When the reaction Hf(NMe2)4 → C8H23HfN4* + H* (by C-H scission; Hf(NMe2)4 = tetrakis(dimethylamido)hafnium) at a full inhibitor layer of trichloro(propyl)silane (bound by Si(nPr)Cl3 → SiC3H7* + 3 Cl*; 1.3 per nm²) on W (110), bare (1.48 nm² surface unit cell) is calculated with r²SCAN+rVV10 (remark: the inhibitors move aside, over an unknown barrier), the Bader charge of the reacting W atom at the transition state is 0.25 e, the Bader charge of the reacting C atom at the transition state is 0.26 e and the Bader charge of the reacting H atom at the transition state is -0.25 e.